Relaxed structures from a DFT study of Ta on Al's site in InAl3P4 (P-43m)

They can include metastable forms and reference structures, such as a clean host or a free molecule. Learned potentials proposed many of the starting structures, and made any amorphous part.

A periodic cell (Al35In12P48Ta, charge +1, atomic moments summing to 0.6 μB), relaxed in r2SCAN:
96
Lattice="5.5794 11.1589 5.5794 5.5794 5.5794 -11.1589 -5.5794 11.1589 -5.5794" pbc="T T T"
P 4.112 12.606 -12.606
P 1.455 15.279 -12.612
Al 2.792 13.949 -11.148
In 0.028 16.743 -11.148
Al 2.832 19.512 -11.123
P 4.075 9.713 -9.705
P 1.443 12.629 -9.704
P -1.46 15.298 -9.722
P 4.13 15.288 -9.708
P 1.463 18.204 -9.692
P 4.141 20.871 -9.698
P 7.045 23.78 -9.691
Ta 5.584 8.365 -8.367
Al -2.789 11.166 -8.371
Al 0.001 13.972 -8.376
Al 5.583 13.961 -8.37
Al 2.799 16.736 -8.365
Al 5.581 19.524 -8.368
Al 2.789 22.307 -8.367
Al 8.365 22.306 -8.367
Al 5.579 25.102 -8.367
Al 2.751 11.192 -8.346
P -1.449 12.627 -7.051
P 4.056 7.026 -7.037
P 1.441 9.71 -7.031
P 7.092 9.717 -7.029
P 4.117 12.631 -7.045
P 1.455 15.293 -7.037
P 7.034 15.287 -7.031
P 4.115 18.207 -7.039
P 1.453 20.864 -7.031
P 7.018 20.867 -7.033
P 4.109 23.783 -7.044
Al -2.787 8.371 -5.571
In 0 11.178 -5.574
In 5.546 11.177 -5.575
Al 8.367 13.946 -5.587
Al -2.749 13.982 -5.611
Al 2.785 13.96 -5.579
In 5.566 16.742 -5.589
In 11.127 16.745 -5.587
In 0.014 16.762 -5.583
Al 2.789 19.534 -5.575
Al 8.331 19.51 -5.607
In 5.565 22.33 -5.58
Al 2.75 8.393 -5.546
P 1.443 7.028 -4.116
P -1.437 9.695 -4.125
P 4.127 9.701 -4.123
P -4.053 12.606 -4.125
P 1.467 12.618 -4.122
P 7.04 12.604 -4.131
P -1.433 15.292 -4.13
P 4.124 15.285 -4.129
P 9.703 15.278 -4.125
P 1.466 18.203 -4.114
P 7.02 18.196 -4.125
P 4.122 20.87 -4.124
Al 2.793 5.586 -2.793
Al 0.004 8.364 -2.777
Al 5.581 8.373 -2.781
Al -2.745 11.123 -2.762
Al 2.786 11.154 -2.785
Al 5.568 13.939 -2.798
Al 0.016 13.952 -2.79
Al 2.791 16.734 -2.789
Al 8.323 16.699 -2.815
Al -2.741 16.773 -2.81
Al 0.016 19.546 -2.786
Al 5.567 19.533 -2.789
P 1.454 4.128 -1.459
P 4.119 7.042 -1.46
P 1.458 9.699 -1.45
P -1.442 12.621 -1.455
P 4.117 12.613 -1.463
P 1.458 15.286 -1.452
P 7.011 15.272 -1.455
P -1.436 18.214 -1.454
P 4.112 18.203 -1.46
P 1.463 20.886 -1.435
In 0.034 5.603 -0.005
Al 2.802 8.379 0.003
In 0.016 11.164 0.006
In 5.58 11.168 -0.002
Al 2.792 13.948 -0.003
Al 8.36 13.95 -0.005
In 0.013 16.748 0.001
In 5.562 16.743 -0.005
P 1.468 7.048 1.465
P 4.135 9.71 1.46
P 1.465 12.622 1.461
P 7.037 12.621 1.46
P 4.121 15.282 1.455
Al 2.786 11.153 2.785
Al 5.58 13.954 2.782
P 4.116 12.628 4.113

A periodic cell (Al17In6P24Ta, charge +2), relaxed in HSE06:
48
Lattice="-5.5794 -5.5794 5.5794 -5.5794 5.5794 5.5794 -5.5794 0 -11.1589" pbc="T T T"
P -7.055 1.45 -7.026
Al -8.333 -2.736 -5.618
In -11.122 0.03 -5.615
In -5.506 -0.026 -5.554
Al -8.409 2.842 -5.538
P -9.693 -4.124 -4.126
P -7.024 -1.446 -4.132
P -9.708 1.459 -4.122
Ta -11.164 -2.78 -2.786
Al -8.319 0.048 -2.831
Al -2.79 -0.015 -2.791
Al -11.162 2.797 -2.79
Al -5.573 2.787 -2.776
P -7.018 -4.122 -1.459
P -4.119 -1.46 -1.458
P -9.674 -1.447 -1.453
P -12.615 1.461 -1.455
P -7.024 1.454 -1.451
P -9.695 4.103 -1.458
Al -8.32 -2.836 0.04
In -11.199 0.032 0.034
In -5.577 -0.016 -0.011
In -0.074 -0.026 -0.03
Al -8.355 2.779 0.006
P -9.69 1.443 1.449
P -9.698 -4.117 1.468
P -12.611 -1.458 1.466
P -7.032 -1.448 1.454
P -4.144 1.455 1.458
P -7.038 4.121 1.456
Al -2.828 -0.031 2.735
Al -5.589 -2.793 2.775
Al -13.913 -0.03 2.845
Al -8.37 -0.014 2.789
Al -11.138 2.786 2.784
Al -5.603 2.785 2.794
P -7.044 -4.117 4.112
P -4.131 -1.46 4.116
P -9.706 -1.45 4.124
P -7.051 1.442 4.132
P -4.139 4.131 4.132
Al -8.421 -2.835 5.542
In -11.162 -0.015 5.585
Al -8.385 2.778 5.575
P -7.067 -1.445 7.032
P -9.718 1.454 7.03
P -7.045 4.107 7.036
Al -8.423 0.048 8.41

A periodic cell (Al17In6P24Ta, charge +1, net moment 1 μB), relaxed in HSE06 with forces of up to 0.13 eV/Å left:
48
Lattice="-5.5794 -5.5794 5.5794 -5.5794 5.5794 5.5794 -5.5794 0 -11.1589" pbc="T T T"
P -7.095 1.445 -7.034
Al -8.334 -2.769 -5.61
In -11.145 -0.009 -5.579
In -5.532 -0.002 -5.592
Al -8.402 2.814 -5.554
P -9.648 -4.13 -4.125
P -7.016 -1.443 -4.147
P -9.711 1.452 -4.124
Ta -11.161 -2.787 -2.789
Al -8.322 0.037 -2.822
Al -2.789 -0.017 -2.792
Al -11.155 2.792 -2.795
P -7.014 -4.131 -1.468
P -9.629 -1.454 -1.467
P -4.122 -1.468 -1.461
P -12.603 1.458 -1.467
P -7.012 1.46 -1.464
P -9.688 4.111 -1.466
Al -8.323 -2.82 0.019
In -11.171 -0.006 -0.012
In -5.577 -0.014 -0.01
In -0.04 -0.003 0.001
Al -8.356 2.777 -0.006
P -12.594 -1.474 1.448
P -9.695 1.434 1.433
P -9.687 -4.128 1.451
P -7.029 -1.456 1.457
P -4.14 1.449 1.46
P -7.035 4.116 1.453
Al -11.138 -2.798 2.785
Al -5.595 -2.797 2.789
Al -13.907 -0.032 2.804
Al -8.366 -0.009 2.783
Al -2.828 -0.033 2.767
Al -11.142 2.782 2.77
Al -5.598 2.78 2.798
P -7.047 -4.128 4.121
P -9.702 -1.455 4.112
P -4.138 -1.475 4.127
P -7.044 1.435 4.14
P -4.144 4.131 4.134
Al -8.412 -2.82 5.552
In -11.155 -0.014 5.578
Al -8.378 2.78 5.581
P -7.109 -1.452 7.039
P -9.722 1.46 7.036
P -7.042 4.113 7.039
Al -8.414 0.037 8.395

A periodic cell (Al17In6P24Ta, net moment 2 μB), relaxed in HSE06:
48
Lattice="-5.5794 -5.5794 5.5794 -5.5794 5.5794 5.5794 -5.5794 0 -11.1589" pbc="T T T"
P -7.038 -1.454 -9.698
P -7.095 1.425 -7.009
Al -8.342 -2.789 -5.594
In -5.579 -0.008 -5.58
Al -8.398 2.789 -5.562
P -9.65 -4.153 -4.147
P -7.029 -1.46 -4.116
P -9.718 1.451 -4.115
Ta -11.161 -2.786 -2.787
Al -8.34 0.028 -2.795
Al -2.789 -0.002 -2.79
Al -11.161 2.791 -2.79
P -7.03 -4.13 -1.454
P -4.122 -1.455 -1.452
P -12.605 1.454 -1.465
P -7.015 1.471 -1.458
P -9.702 4.124 -1.46
P -9.638 -1.431 -1.433
Al -8.341 -2.797 0.02
In -11.149 0.003 -0.003
In -5.584 -0.005 -0.001
Al -8.369 2.791 -0.007
P -9.696 -4.132 1.449
P -12.601 -1.468 1.441
P -7.033 -1.451 1.472
P -4.131 1.45 1.455
P -9.702 1.464 1.456
P -7.038 4.124 1.45
Al -11.148 -2.791 2.773
Al -5.596 -2.79 2.805
Al -13.921 -0.023 2.788
Al -8.371 0.008 2.79
Al -2.822 -0.024 2.792
Al -11.155 2.788 2.798
Al -5.587 2.788 2.782
P -7.046 -4.13 4.132
P -9.71 -1.452 4.107
P -4.14 -1.471 4.14
P -7.041 1.466 4.124
P -4.131 4.117 4.116
Al -8.399 -2.794 5.561
In -11.155 -0.005 5.578
In -5.591 0.003 5.577
Al -8.373 2.793 5.588
In -5.582 5.571 5.577
P -7.101 -1.429 7.013
P -9.725 1.472 7.039
Al -8.4 0.027 8.374

A periodic cell (Al17In6P24Ta, charge -1, net moment 3 μB), relaxed in HSE06:
48
Lattice="-5.5794 -5.5794 5.5794 -5.5794 5.5794 5.5794 -5.5794 0 -11.1589" pbc="T T T"
P -7.042 -1.444 -9.689
P -9.716 -1.482 -7.001
P -7.129 1.429 -7.015
In -11.145 -5.566 -5.553
Al -8.331 -2.803 -5.575
In -5.594 0.01 -5.607
Al -8.412 2.779 -5.583
In -11.178 -0.025 -5.547
P -9.618 -4.145 -4.136
P -7.012 -1.459 -4.118
P -9.713 1.446 -4.107
Ta -11.167 -2.796 -2.788
Al -8.339 0.009 -2.79
Al -2.792 0.003 -2.789
Al -11.159 2.785 -2.791
P -7.019 -4.129 -1.456
P -12.603 1.449 -1.471
P -7.019 1.484 -1.466
P -9.696 4.133 -1.468
P -4.123 -1.45 -1.447
P -9.61 -1.446 -1.445
Al -8.333 -2.786 0.009
In -11.139 -0.029 -0.037
In -5.596 0.003 -0.003
Al -8.375 2.798 -0.01
P -9.692 -4.132 1.437
P -12.603 -1.482 1.424
P -9.713 1.46 1.444
P -7.039 4.133 1.447
P -7.027 -1.448 1.482
P -4.146 1.452 1.458
Al -11.146 -2.788 2.761
Al -5.592 -2.789 2.819
Al -13.906 -0.019 2.771
Al -8.371 0.022 2.787
Al -2.836 -0.017 2.808
Al -11.149 2.79 2.793
Al -5.597 2.789 2.787
P -7.049 -4.131 4.141
P -9.709 -1.449 4.097
P -7.034 1.458 4.135
P -4.152 4.121 4.116
Al -8.407 -2.788 5.573
In -11.143 0.002 5.578
Al -8.364 2.8 5.592
P -7.131 -1.439 7.021
P -9.721 1.482 7.043
Al -8.4 0.013 8.371

A periodic cell (Al17In6P24Ta, charge -2, net moment 4 μB), relaxed in HSE06:
48
Lattice="-5.5794 -5.5794 5.5794 -5.5794 5.5794 5.5794 -5.5794 0 -11.1589" pbc="T T T"
P -7.034 -1.442 -9.688
P -9.7 -1.478 -7.019
P -7.132 1.437 -6.987
In -11.143 -5.554 -5.558
Al -8.332 -2.809 -5.587
In -5.594 0.028 -5.602
Al -8.407 2.77 -5.567
P -9.616 -4.133 -4.166
P -7.021 -1.464 -4.121
P -9.726 1.433 -4.112
Ta -11.164 -2.817 -2.783
Al -5.579 -2.79 -2.786
Al -8.367 -0.012 -2.785
Al -2.791 -0.004 -2.789
Al -11.16 2.768 -2.788
P -12.599 1.434 -1.471
P -7.031 1.476 -1.469
P -9.707 4.138 -1.467
P -7.025 -4.123 -1.445
P -9.621 -1.464 -1.42
P -4.128 -1.449 -1.446
Al -8.351 -2.786 0.022
In -11.134 -0.035 -0.026
In -5.601 0.007 0
Al -8.383 2.801 -0.016
P -12.616 -1.469 1.436
P -4.138 1.459 1.447
P -7.035 4.132 1.442
P -9.697 -4.132 1.456
P -7.025 -1.446 1.492
P -9.708 1.47 1.453
Al -11.162 -2.782 2.761
Al -5.583 -2.784 2.817
Al -13.929 0.007 2.774
Al -8.367 0.029 2.793
Al -2.818 0.004 2.804
Al -5.585 2.796 2.786
P -7.047 -4.131 4.127
P -9.717 -1.446 4.087
P -7.028 1.473 4.13
P -4.138 4.116 4.124
Al -8.393 -2.783 5.56
In -11.139 0.008 5.576
In -5.599 -0.042 5.598
Al -8.358 2.806 5.593
P -7.114 -1.461 6.996
P -9.71 1.479 7.046
Al -8.377 -0.012 8.36

A periodic cell (Al17In6P24Ta, charge -4), relaxed in HSE06:
48
Lattice="-5.5794 -5.5794 5.5794 -5.5794 5.5794 5.5794 -5.5794 0 -11.1589" pbc="T T T"
P -7.028 -1.424 -9.683
P -9.689 -1.489 -7
P -7.114 1.484 -7.037
Al -8.314 -2.831 -5.583
In -5.623 0.042 -5.624
Al -8.439 2.755 -5.586
In -11.109 -5.524 -5.537
P -9.646 -4.064 -4.11
P -7.003 -1.481 -4.124
P -9.721 1.414 -4.102
Al -8.341 -0.013 -2.788
Al -2.791 0.005 -2.79
Al -11.163 2.76 -2.795
Ta -11.149 -2.766 -2.747
P -4.128 -1.447 -1.45
P -12.607 1.414 -1.49
P -7.033 1.494 -1.463
P -9.713 4.149 -1.48
P -6.998 -4.144 -1.445
P -9.589 -1.482 -1.432
Al -8.311 -2.808 0.017
In -11.127 -0.054 -0.047
In -5.611 -0.007 -0.008
Al -8.39 2.825 -0.021
P -9.693 -4.129 1.442
P -12.64 -1.481 1.417
P -4.16 1.448 1.448
P -9.71 1.474 1.442
P -7.036 4.131 1.45
P -7.029 -1.447 1.501
Al -11.164 -2.776 2.746
Al -5.585 -2.781 2.83
Al -13.933 0.016 2.755
Al -8.37 0.033 2.789
Al -2.823 0.008 2.82
Al -11.149 2.787 2.795
Al -5.592 2.79 2.789
P -7.054 -4.127 4.138
P -9.714 -1.449 4.074
P -7.034 1.476 4.139
P -4.155 4.111 4.119
Al -8.416 -2.793 5.565
In -5.623 -0.069 5.62
In -11.125 -0.01 5.585
Al -8.35 2.827 5.6
P -7.113 -1.52 7.042
P -9.71 1.5 7.042
Al -8.392 -0.022 8.339

A periodic cell (Al17In6P24Ta, charge -4, net moment 2 μB), relaxed in HSE06:
48
Lattice="-5.5794 -5.5794 5.5794 -5.5794 5.5794 5.5794 -5.5794 0 -11.1589" pbc="T T T"
P -7.034 -1.431 -9.684
P -9.683 -1.483 -7.02
P -7.153 1.45 -6.97
Al -8.307 -2.811 -5.595
In -5.585 0.046 -5.614
Al -8.432 2.773 -5.56
In -11.145 -5.535 -5.546
P -9.608 -4.104 -4.175
P -7.004 -1.462 -4.127
P -9.734 1.416 -4.106
Ta -11.17 -2.821 -2.768
Al -8.366 -0.023 -2.788
Al -2.793 0 -2.788
Al -11.162 2.76 -2.791
P -12.59 1.417 -1.476
P -7.045 1.478 -1.467
P -9.709 4.144 -1.477
P -7.014 -4.125 -1.438
P -9.604 -1.477 -1.41
P -4.118 -1.45 -1.44
Al -8.332 -2.791 0.032
In -11.13 -0.054 -0.028
In -5.608 0.005 -0.011
Al -8.394 2.806 -0.017
P -12.635 -1.468 1.437
P -9.711 1.468 1.45
P -4.15 1.457 1.438
P -7.044 4.135 1.441
P -9.697 -4.122 1.458
P -7.014 -1.44 1.505
Al -11.174 -2.781 2.762
Al -5.574 -2.785 2.817
Al -13.933 0.026 2.775
Al -8.367 0.036 2.793
Al -2.82 0.017 2.8
Al -11.148 2.789 2.798
Al -5.594 2.795 2.782
P -7.047 -4.125 4.126
P -9.728 -1.443 4.074
P -7.025 1.471 4.133
P -4.151 4.119 4.125
Al -8.408 -2.788 5.547
In -5.599 -0.061 5.597
In -11.134 0.004 5.582
Al -8.348 2.805 5.597
P -7.12 -1.481 6.984
P -9.7 1.475 7.046
Al -8.371 -0.026 8.358

A periodic cell (Al17In6P24Ta, charge -3, net moment 3 μB), relaxed in HSE06:
48
Lattice="-5.5794 -5.5794 5.5794 -5.5794 5.5794 5.5794 -5.5794 0 -11.1589" pbc="T T T"
P -7.042 -1.439 -9.69
P -9.702 -1.481 -7.019
P -7.147 1.444 -6.979
Al -8.323 -2.798 -5.588
In -5.591 0.027 -5.612
Al -8.419 2.786 -5.57
In -11.137 -5.539 -5.537
In -11.175 -0.053 -5.545
P -9.601 -4.111 -4.157
P -7.012 -1.464 -4.12
P -9.724 1.433 -4.11
Ta -11.18 -2.83 -2.783
Al -8.369 -0.024 -2.791
Al -2.792 0.006 -2.794
Al -11.163 2.771 -2.793
P -7.025 -4.122 -1.45
P -12.591 1.434 -1.468
P -7.037 1.477 -1.475
P -9.704 4.133 -1.469
P -9.616 -1.487 -1.437
P -4.122 -1.444 -1.442
Al -8.339 -2.785 0.024
In -11.129 -0.063 -0.041
In -5.604 0.017 -0.004
Al -8.379 2.802 -0.011
P -9.698 -4.126 1.449
P -12.621 -1.474 1.435
P -9.72 1.467 1.442
P -7.032 4.139 1.44
P -7.023 -1.439 1.496
P -4.142 1.458 1.45
Al -11.16 -2.781 2.766
Al -5.586 -2.791 2.814
Al -13.93 0.002 2.773
Al -8.371 0.045 2.788
Al -2.817 0.007 2.806
Al -11.149 2.792 2.799
Al -5.593 2.788 2.786
P -7.045 -4.134 4.132
P -9.716 -1.442 4.086
P -7.023 1.463 4.136
P -4.152 4.124 4.122
Al -8.399 -2.796 5.557
In -11.135 0.021 5.574
Al -8.357 2.794 5.592
P -7.126 -1.468 6.999
P -9.705 1.478 7.054
Al -8.368 -0.011 8.37

A periodic cell (Al17In6P24Ta, charge +2), relaxed in DD-RSH-CAM:
48
Lattice="-5.5794 -5.5794 5.5794 -5.5794 5.5794 5.5794 -5.5794 0 -11.1589" pbc="T T T"
P -7.061 1.452 -7.028
Al -8.332 -2.735 -5.619
In -11.123 0.028 -5.613
In -5.507 -0.025 -5.555
Al -8.41 2.843 -5.537
P -9.686 -4.122 -4.124
P -7.026 -1.447 -4.13
P -9.707 1.461 -4.12
Ta -11.165 -2.78 -2.786
Al -8.318 0.05 -2.831
Al -2.79 -0.015 -2.791
Al -11.162 2.797 -2.79
Al -5.573 2.787 -2.776
P -7.02 -4.12 -1.461
P -4.116 -1.463 -1.461
P -9.667 -1.449 -1.455
P -12.617 1.464 -1.457
P -7.025 1.457 -1.451
P -9.693 4.1 -1.46
Al -8.319 -2.836 0.041
In -11.197 0.03 0.032
In -5.576 -0.016 -0.011
In -0.072 -0.024 -0.028
Al -8.355 2.779 0.006
P -9.696 -4.116 1.471
P -12.612 -1.459 1.468
P -7.034 -1.449 1.456
P -9.687 1.445 1.451
P -4.142 1.458 1.46
P -7.041 4.119 1.458
Al -2.829 -0.033 2.735
Al -5.59 -2.793 2.775
Al -13.913 -0.032 2.846
Al -8.37 -0.014 2.79
Al -11.138 2.786 2.784
Al -5.603 2.785 2.794
P -7.046 -4.116 4.111
P -9.705 -1.452 4.121
P -4.13 -1.463 4.114
P -7.054 1.444 4.13
P -4.136 4.129 4.129
Al -8.422 -2.836 5.54
In -11.162 -0.015 5.585
Al -8.385 2.778 5.575
P -7.075 -1.446 7.034
P -9.717 1.457 7.031
P -7.046 4.105 7.037
Al -8.424 0.05 8.411

A periodic cell (Al17In6P24Ta, charge +1, net moment 1 μB), relaxed in DD-RSH-CAM with forces of up to 0.11 eV/Å left:
48
Lattice="-5.5794 -5.5794 5.5794 -5.5794 5.5794 5.5794 -5.5794 0 -11.1589" pbc="T T T"
P -7.102 1.447 -7.036
Al -8.333 -2.769 -5.611
In -11.146 -0.011 -5.578
In -5.533 -0.001 -5.594
Al -8.403 2.814 -5.553
P -9.641 -4.128 -4.122
P -7.018 -1.445 -4.145
P -9.71 1.454 -4.122
Ta -11.162 -2.787 -2.788
Al -8.32 0.039 -2.822
Al -2.789 -0.017 -2.792
Al -11.155 2.792 -2.795
P -7.016 -4.129 -1.469
P -9.622 -1.456 -1.47
P -4.12 -1.471 -1.464
P -12.604 1.46 -1.469
P -7.013 1.462 -1.465
P -9.686 4.108 -1.468
Al -8.322 -2.82 0.021
In -11.17 -0.008 -0.013
In -5.576 -0.014 -0.01
In -0.038 -0.002 0.002
Al -8.356 2.777 -0.006
P -12.595 -1.476 1.45
P -9.693 1.436 1.435
P -9.685 -4.127 1.453
P -7.03 -1.457 1.46
P -4.138 1.452 1.462
P -7.037 4.114 1.455
Al -11.138 -2.798 2.784
Al -5.596 -2.797 2.789
Al -13.906 -0.033 2.805
Al -8.366 -0.009 2.784
Al -2.829 -0.035 2.766
Al -11.143 2.782 2.77
Al -5.598 2.779 2.798
P -7.049 -4.127 4.119
P -9.7 -1.457 4.108
P -4.136 -1.477 4.125
P -7.046 1.437 4.139
P -4.142 4.129 4.131
Al -8.413 -2.82 5.551
In -11.155 -0.015 5.578
Al -8.378 2.78 5.581
P -7.116 -1.454 7.042
P -9.722 1.463 7.037
P -7.044 4.111 7.04
Al -8.416 0.039 8.395

A periodic cell (Al17In6P24Ta, net moment 2 μB), relaxed in DD-RSH-CAM:
48
Lattice="-5.5794 -5.5794 5.5794 -5.5794 5.5794 5.5794 -5.5794 0 -11.1589" pbc="T T T"
P -7.101 1.425 -7.009
Al -8.34 -2.789 -5.595
In -5.579 -0.007 -5.581
Al -8.4 2.789 -5.561
P -9.644 -4.153 -4.147
P -7.03 -1.461 -4.114
P -9.716 1.453 -4.112
Ta -11.161 -2.785 -2.787
Al -8.339 0.029 -2.794
Al -2.789 -0.003 -2.79
Al -11.161 2.791 -2.79
P -7.032 -4.129 -1.455
P -4.12 -1.457 -1.455
P -12.607 1.455 -1.467
P -7.016 1.474 -1.459
P -9.7 4.122 -1.463
P -9.631 -1.431 -1.433
Al -8.34 -2.797 0.022
In -11.149 0.003 -0.003
In -5.584 -0.006 -0.001
Al -8.369 2.791 -0.006
P -12.603 -1.47 1.442
P -9.694 -4.13 1.451
P -7.035 -1.452 1.475
P -1.461 -1.455 1.463
P -9.701 1.466 1.459
P -4.129 1.452 1.456
P -7.04 4.122 1.453
Al -11.147 -2.791 2.772
Al -5.596 -2.79 2.806
Al -13.92 -0.024 2.789
Al -8.371 0.009 2.79
Al -2.824 -0.026 2.792
Al -11.155 2.788 2.798
Al -5.587 2.788 2.782
P -7.049 -4.128 4.131
P -9.708 -1.454 4.103
P -4.138 -1.474 4.138
P -7.043 1.468 4.122
P -4.13 4.115 4.114
Al -8.401 -2.794 5.56
In -11.154 -0.005 5.578
In -5.591 0.002 5.578
Al -8.373 2.793 5.588
In -5.581 5.572 5.577
P -7.107 -1.429 7.013
P -9.724 1.475 7.041
Al -8.402 0.028 8.373

A periodic cell (Al17In6P24Ta, charge -1, net moment 3 μB), relaxed in DD-RSH-CAM:
48
Lattice="-5.5794 -5.5794 5.5794 -5.5794 5.5794 5.5794 -5.5794 0 -11.1589" pbc="T T T"
P -7.045 -1.445 -9.686
P -9.714 -1.486 -7.003
P -7.136 1.43 -7.016
In -11.146 -5.564 -5.552
Al -8.329 -2.803 -5.576
In -5.593 0.011 -5.608
Al -8.415 2.779 -5.582
In -11.177 -0.027 -5.546
P -9.611 -4.144 -4.135
P -7.013 -1.459 -4.118
P -9.712 1.447 -4.104
Ta -11.167 -2.795 -2.787
Al -8.337 0.011 -2.789
Al -2.792 0.003 -2.789
Al -11.159 2.785 -2.791
P -7.02 -4.127 -1.457
P -4.121 -1.453 -1.45
P -12.605 1.45 -1.474
P -7.021 1.487 -1.466
P -9.694 4.131 -1.471
P -9.604 -1.447 -1.446
Al -8.33 -2.787 0.011
In -11.14 -0.029 -0.038
In -5.595 0.002 -0.004
Al -8.376 2.799 -0.009
P -9.69 -4.13 1.439
P -12.605 -1.485 1.425
P -9.712 1.461 1.445
P -7.041 4.131 1.45
P -7.029 -1.449 1.486
P -4.145 1.454 1.46
Al -11.146 -2.788 2.761
Al -5.593 -2.789 2.819
Al -13.904 -0.02 2.772
Al -8.371 0.023 2.787
Al -2.839 -0.018 2.807
Al -11.149 2.79 2.792
Al -5.597 2.789 2.788
P -7.051 -4.129 4.14
P -9.707 -1.45 4.093
P -7.034 1.459 4.135
P -4.151 4.12 4.115
Al -8.409 -2.789 5.571
In -11.143 0.001 5.578
Al -8.363 2.8 5.591
P -7.138 -1.44 7.021
P -9.72 1.485 7.044
Al -8.403 0.014 8.371

A periodic cell (Al17In6P24Ta, charge -2, net moment 4 μB), relaxed in DD-RSH-CAM:
48
Lattice="-5.5794 -5.5794 5.5794 -5.5794 5.5794 5.5794 -5.5794 0 -11.1589" pbc="T T T"
P -7.036 -1.444 -9.686
P -9.699 -1.481 -7.02
P -7.139 1.438 -6.989
In -11.146 -5.553 -5.556
Al -8.329 -2.808 -5.589
In -5.592 0.029 -5.604
Al -8.411 2.771 -5.565
P -9.608 -4.132 -4.165
P -7.021 -1.463 -4.121
P -9.723 1.434 -4.109
Ta -11.163 -2.819 -2.783
Al -5.579 -2.789 -2.787
Al -8.364 -0.01 -2.785
Al -2.791 -0.004 -2.789
Al -11.16 2.767 -2.788
P -12.602 1.435 -1.474
P -7.033 1.479 -1.469
P -9.705 4.135 -1.47
P -7.026 -4.121 -1.447
P -9.615 -1.465 -1.421
P -4.125 -1.452 -1.449
Al -8.348 -2.787 0.024
In -11.135 -0.033 -0.027
In -5.6 0.006 -0.001
Al -8.384 2.802 -0.015
P -12.618 -1.472 1.437
P -4.137 1.461 1.449
P -7.038 4.131 1.445
P -9.695 -4.129 1.459
P -7.026 -1.446 1.495
P -9.707 1.47 1.454
Al -11.162 -2.782 2.762
Al -5.583 -2.784 2.816
Al -13.926 0.004 2.776
Al -8.367 0.029 2.793
Al -2.821 0.002 2.803
Al -5.585 2.796 2.787
P -7.049 -4.128 4.125
P -9.715 -1.448 4.084
P -7.029 1.474 4.129
P -4.138 4.115 4.123
Al -8.395 -2.784 5.558
In -11.14 0.007 5.576
In -5.598 -0.041 5.599
Al -8.357 2.807 5.592
P -7.12 -1.462 6.997
P -9.708 1.482 7.046
Al -8.381 -0.01 8.36

A periodic cell (Al17In6P24Ta, charge -4), relaxed in DD-RSH-CAM:
48
Lattice="-5.5794 -5.5794 5.5794 -5.5794 5.5794 5.5794 -5.5794 0 -11.1589" pbc="T T T"
P -7.029 -1.425 -9.68
P -9.686 -1.493 -7.002
P -7.12 1.487 -7.038
Al -8.31 -2.833 -5.586
In -5.62 0.046 -5.626
Al -8.442 2.752 -5.583
In -11.112 -5.52 -5.534
P -9.638 -4.064 -4.109
P -7.004 -1.48 -4.127
P -9.721 1.413 -4.097
Al -8.335 -0.012 -2.786
Al -2.791 0.004 -2.791
Al -11.164 2.759 -2.795
Ta -11.15 -2.764 -2.75
P -4.126 -1.451 -1.453
P -12.607 1.412 -1.493
P -7.034 1.499 -1.465
P -9.712 4.148 -1.484
P -6.998 -4.141 -1.445
P -9.584 -1.483 -1.432
Al -8.309 -2.806 0.019
In -11.129 -0.058 -0.046
In -5.613 -0.008 -0.009
Al -8.39 2.828 -0.021
P -9.69 -4.126 1.444
P -12.643 -1.485 1.419
P -4.16 1.45 1.449
P -9.709 1.475 1.44
P -7.03 -1.448 1.505
P -7.037 4.128 1.453
Al -11.163 -2.776 2.745
Al -5.586 -2.781 2.831
Al -13.929 0.015 2.756
Al -8.37 0.033 2.788
Al -2.826 0.007 2.82
Al -11.149 2.787 2.793
Al -5.592 2.79 2.792
P -7.057 -4.126 4.136
P -9.713 -1.451 4.069
P -7.034 1.475 4.141
P -4.154 4.111 4.122
Al -8.42 -2.793 5.562
In -5.621 -0.072 5.621
In -11.124 -0.011 5.586
Al -8.349 2.828 5.6
P -7.121 -1.521 7.041
P -9.71 1.504 7.043
Al -8.397 -0.02 8.339

A periodic cell (Al17In6P24Ta, charge -4, net moment 2 μB), relaxed in DD-RSH-CAM:
48
Lattice="-5.5794 -5.5794 5.5794 -5.5794 5.5794 5.5794 -5.5794 0 -11.1589" pbc="T T T"
P -7.037 -1.433 -9.68
P -9.682 -1.485 -7.021
P -7.161 1.454 -6.973
Al -8.303 -2.81 -5.597
In -5.581 0.05 -5.619
Al -8.437 2.773 -5.558
In -11.149 -5.531 -5.542
P -9.6 -4.102 -4.173
P -7.003 -1.461 -4.128
P -9.732 1.418 -4.102
Ta -11.17 -2.824 -2.768
Al -8.362 -0.022 -2.789
Al -2.793 -0.001 -2.788
Al -11.162 2.759 -2.791
P -12.592 1.418 -1.479
P -7.047 1.481 -1.469
P -9.705 4.141 -1.481
P -7.015 -4.122 -1.441
P -9.598 -1.48 -1.413
P -4.115 -1.453 -1.443
Al -8.33 -2.791 0.034
In -11.129 -0.054 -0.03
In -5.608 0.004 -0.012
Al -8.395 2.806 -0.018
P -12.637 -1.471 1.438
P -4.149 1.46 1.441
P -7.048 4.132 1.444
P -9.693 -4.119 1.461
P -7.015 -1.442 1.507
P -9.709 1.468 1.451
Al -11.174 -2.781 2.762
Al -5.573 -2.785 2.817
Al -13.929 0.024 2.776
Al -8.367 0.035 2.793
Al -2.823 0.015 2.799
Al -11.147 2.79 2.796
Al -5.595 2.795 2.783
P -7.05 -4.122 4.123
P -9.726 -1.445 4.072
P -7.026 1.471 4.133
P -4.152 4.119 4.126
Al -8.41 -2.789 5.546
In -5.599 -0.061 5.599
In -11.134 0.003 5.583
Al -8.346 2.805 5.597
P -7.126 -1.483 6.988
P -9.698 1.478 7.047
Al -8.375 -0.025 8.359
